DFT results

At the r2SCAN with HSE06 band edges + a polaron self-interaction correction level, substitutional Ba on the Hf site in ordered Hf0.5Zr0.5O2 [P21] (ordered alloy, at the chemical-potential limit that minimizes the defect formation energy, μ_Ba = -5.74 eV and μ_Hf = -9.21 eV referenced to the elements) (remark: not converged with the cell's size; not checked against measurements) shows an energy of formation for net charge -1 with the electron chemical potential at the VBM of 6.66 eV.
At the r2SCAN+rVV10 with HSE06 band edges level, Nb on Bi's site in rhombohedral Bi2Te3 [R-3m] (in the growth that favours it most, with chemical potentials relative to the elements of -0.74 eV for Nb and 0 eV for Bi) (remark: not checked against measurements) shows an energy of formation for net charge +2 with the electron chemical potential at the VBM of 0.23 eV, an energy of formation for net charge +1 with the electron chemical potential at the VBM of 0.58 eV, an energy of formation for net charge 0 with the electron chemical potential at the VBM of 1.06 eV, an energy of formation for net charge -1 with the electron chemical potential at the VBM of 1.85 eV and a formation energy with the Fermi level at midgap of 1.00 eV.
At the r2SCAN with HSE06 band edges level, substitutional Pb on the Zn site in ordered Mg0.5Zn0.5O [Pmc21] (ordered alloy, at the chemical-potential limit that minimizes the defect formation energy, μ_Pb = 0 eV and μ_Zn = -0.79 eV referenced to the elements) (remark: the host itself is unstable; the chemical potentials are unsure; not checked against measurements) shows an energy of formation for net charge +1 with the electron chemical potential at the VBM of -0.55 eV, an energy of formation for net charge 0 with the electron chemical potential at the VBM of 1.51 eV and a formation energy with the Fermi level at midgap of 1.38 eV.
According to r2SCAN+rVV10 with HSE06 band edges + a hydrogenic model with r2SCAN's band mass, a Li interstitial in Bi3SbTe6 [R-3m] (alloy with ordered site occupancies, growth conditions best suited to forming the defect, μ_Li − μ_Li(elemental) = -1.66 eV) (remark: a lower state may be missing; not checked against measurements) has an energy of formation for net charge 0 with the electron chemical potential at the VBM of 0.65 eV.
At the r2SCAN+rVV10 with HSE06 band edges level, substitutional Mg on the Bi site in paraguanajuatite (dibismuth triselenide) (best-case growth conditions for incorporation, μ_Mg = -2.88 eV and μ_Bi = -0.99 eV with the elemental standard states as zero) (remark: not checked against measurements) shows an energy of formation for net charge +1 with the electron chemical potential at the VBM of 1.15 eV, an energy of formation for net charge -1 with the electron chemical potential at the VBM of 0.74 eV and a formation energy with the Fermi level at midgap of 0.33 eV.
At the r2SCAN+rVV10 with HSE06 band edges level, substitutional Br on the Sb site in indium monoantimonide (best-case growth conditions for incorporation, μ_Br = -1.27 eV and μ_Sb = -0.2 eV with the elemental standard states as zero) (remark: an unsure finite-size correction; not checked against measurements) shows an energy of formation for net charge +2 with the electron chemical potential at the VBM of 0.51 eV and a formation energy with the Fermi level at midgap of 0.87 eV.
According to r2SCAN+rVV10 with HSE06 band edges, substitutional Ag on the Mo site in 3R-moly disulfide (best-case growth conditions for incorporation, μ_Ag = -0.12 eV and μ_Mo = -2.82 eV with the elemental standard states as zero) (remark: a lower state may be missing; an unsure finite-size correction; not checked against measurements) has an energy of formation for net charge -3 with the electron chemical potential at the VBM of 7.56 eV.
At the r2SCAN with HSE06 band edges level, interstitial Cl in ScAl7N8 [Cm] (an ordered alloy, in the growth that favours it most, with chemical potentials relative to the elements of -2.15 eV for Cl) (remark: a lower state may be missing; not converged with the cell's size; the host itself is unstable; the chemical potentials are unsure; not checked against measurements) shows an energy of formation for net charge +1 with the electron chemical potential at the VBM of 4.47 eV and an energy of formation for net charge -2 with the electron chemical potential at the VBM of 16.60 eV.
According to r2SCAN with HSE06 band edges, Gd on Ta's site in ferroelectric LiTaO3 [R3c] (in the growth that favours it most, with chemical potentials relative to the elements of -8.28 eV for Gd and -8.51 eV for Ta) (remark: the guest's 4f shell is frozen; not checked against measurements) has an energy of formation for net charge +2 with the electron chemical potential at the VBM of 2.40 eV, an energy of formation for net charge -2 with the electron chemical potential at the VBM of 7.30 eV and a formation energy with the Fermi level at midgap of 1.86 eV.
According to r2SCAN with HSE06 band edges, W on Al's site in InAlP2 [P-4m2] (in the growth that favours it most, with chemical potentials relative to the elements of -0.09 eV for W and -0.74 eV for Al) (remark: not checked against measurements) has an energy of formation for net charge +2 with the electron chemical potential at the VBM of 1.38 eV, an energy of formation for net charge +1 with the electron chemical potential at the VBM of 1.58 eV, an energy of formation for net charge 0 with the electron chemical potential at the VBM of 2.91 eV, an energy of formation for net charge -1 with the electron chemical potential at the VBM of 4.72 eV, an energy of formation for net charge -2 with the electron chemical potential at the VBM of 7.44 eV and a formation energy with the Fermi level at midgap of 2.72 eV.
At the r2SCAN with HSE06 band edges level, Fe on Hf's site in monoclinic HfO2 [P21/c] (in the growth that favours it most, with chemical potentials relative to the elements of -2.59 eV for Fe and -9.21 eV for Hf) (remark: the defect may not keep this charge in a larger cell; an unsure finite-size correction; not checked against measurements) shows an energy of formation for net charge -4 with the electron chemical potential at the VBM of 18.94 eV.
At the r2SCAN+rVV10 with HSE06 band edges level, substitutional Al on the Mg site in ordered Mg0.75Cd0.25Te [P-43m] (ordered alloy, at the chemical-potential limit that minimizes the defect formation energy, μ_Al = 0 eV and μ_Mg = -1.11 eV referenced to the elements) (remark: not checked against measurements) shows an energy of formation for net charge +1 with the electron chemical potential at the VBM of -1.38 eV, an energy of formation for net charge -1 with the electron chemical potential at the VBM of 3.90 eV and a formation energy with the Fermi level at midgap of 0.00 eV.
At the r2SCAN with HSE06 band edges level, vanadium (V, which isn't a vacancy) on Zn's site in Zn4SeS3 [P-43m] (an ordered alloy, in the growth that favours it most, with chemical potentials relative to the elements of -0.69 eV for V and 0 eV for Zn) (remark: not checked against measurements) shows an energy of formation for net charge +2 with the electron chemical potential at the VBM of -0.38 eV, an energy of formation for net charge +1 with the electron chemical potential at the VBM of -0.44 eV, an energy of formation for net charge 0 with the electron chemical potential at the VBM of 1.32 eV, an energy of formation for net charge -1 with the electron chemical potential at the VBM of 4.53 eV, an energy of formation for net charge -2 with the electron chemical potential at the VBM of 7.88 eV and a formation energy with the Fermi level at midgap of 1.08 eV.
According to r2SCAN with HSE06 band edges, substitutional Pt on the Y site in Al3YN4 [Cm] (ordered alloy, at the chemical-potential limit that minimizes the defect formation energy, μ_Pt = -0.45 eV and μ_Y = -2.89 eV referenced to the elements) (remark: the host itself is unstable; the chemical potentials are unsure; not checked against measurements) has an energy of formation for net charge +2 with the electron chemical potential at the VBM of 0.65 eV, an energy of formation for net charge +1 with the electron chemical potential at the VBM of 1.41 eV, an energy of formation for net charge 0 with the electron chemical potential at the VBM of 2.97 eV, an energy of formation for net charge -1 with the electron chemical potential at the VBM of 5.16 eV, an energy of formation for net charge -2 with the electron chemical potential at the VBM of 8.15 eV and a formation energy with the Fermi level at midgap of 2.97 eV.
According to r2SCAN with HSE06 band edges, a Cl interstitial in beta-gallium sesquioxide (dopant-favourable growth limit, μ_Cl − μ_Cl(elemental) = -1.2 eV) (remark: a lower state may be missing; not checked against measurements) has an energy of formation for net charge +2 with the electron chemical potential at the VBM of 2.48 eV.
At the HSE06 level, substitutional Re on the Zn site in cubic zinc monosulfide (each chemical potential set to the energy per atom of the pure element) (remark: a hybrid suits this metal reservoir poorly; not checked against measurements) shows an energy of formation for net charge -1 with the electron chemical potential at the VBM of 8.00 eV.
At the r2SCAN with HSE06 band edges level, substitutional Cu on the Ce site in ceria (ceric oxide) [Fm-3m] (best-case growth conditions for incorporation, μ_Cu = -0.47 eV and μ_Ce = -8.97 eV with the elemental standard states as zero) (remark: a lower state may be missing; not checked against measurements) shows an energy of formation for net charge -2 with the electron chemical potential at the VBM of 6.69 eV and an energy of formation for net charge -3 with the electron chemical potential at the VBM of 9.69 eV.
According to HSE06, a Si interstitial in cadmium(II) telluride (each chemical potential set to the energy per atom of the pure element) (remark: a lower state may be missing; the guest may have taken a host atom's site; not checked against measurements) has an energy of formation for net charge +4 with the electron chemical potential at the VBM of 1.18 eV.
According to HSE06, C on Y's site in rhombohedral YOF [R-3m] (with the pure elements as reservoirs) (remark: a hybrid suits this metal reservoir poorly; not checked against measurements) has an energy of formation for net charge -4 with the electron chemical potential at the VBM of 30.64 eV.
At the r2SCAN with HSE06 band edges level, substitutional C on the Se site in ordered Mg0.25Zn0.75Se [P-43m] (ordered alloy, at the chemical-potential limit that minimizes the defect formation energy, μ_C = 0 eV and μ_Se = -1.7 eV referenced to the elements) (remark: an unsure finite-size correction; not checked against measurements) shows an energy of formation for net charge +4 with the electron chemical potential at the VBM of 3.92 eV.
At the r2SCAN with HSE06 band edges level, Sn on C's site in Si2CN4 [Aea2] (with chemical potentials relative to the elements of 0 eV for Sn and 0 eV for C) (remark: the host itself is unstable; the chemical potentials are unsure; not converged with the cell's size; not checked against measurements) shows an energy of formation for net charge +2 with the electron chemical potential at the VBM of 2.90 eV, an energy of formation for net charge 0 with the electron chemical potential at the VBM of 4.31 eV, an energy of formation for net charge -1 with the electron chemical potential at the VBM of 7.08 eV, an energy of formation for net charge -2 with the electron chemical potential at the VBM of 10.60 eV and a formation energy with the Fermi level at midgap of 4.19 eV.
According to r2SCAN with HSE06 band edges, a Fe interstitial in zincblende cadmium monosulfide [F-43m] (dopant-favourable growth limit, μ_Fe − μ_Fe(elemental) = 0 eV) (remark: a lower state may be missing; not checked against measurements) has an energy of formation for net charge +2 with the electron chemical potential at the VBM of -1.22 eV, an energy of formation for net charge +1 with the electron chemical potential at the VBM of 0.27 eV and a formation energy with the Fermi level at midgap of 0.89 eV.
At the r2SCAN with HSE06 band edges level, Gd on Ta's site in Ta3N5 [Cmcm] (on the 4c site with 6 N neighbours at a mean 2.08 Å, with chemical potentials relative to the elements of -3.28 eV for Gd and -1.68 eV for Ta) (remark: a lower state may be missing; the guest's 4f shell is frozen; not checked against measurements) shows an energy of formation for net charge -2 with the electron chemical potential at the VBM of 5.48 eV and a formation energy with the Fermi level at midgap of 3.21 eV.
At the r2SCAN+rVV10 with HSE06 band edges level, a Cr interstitial in monoclinic diarsenic triselenide (dopant-favourable growth limit, μ_Cr − μ_Cr(elemental) = -1.8 eV) (remark: a lower state may be missing; not converged with the cell's size; not checked against measurements) shows an energy of formation for net charge 0 with the electron chemical potential at the VBM of 2.52 eV.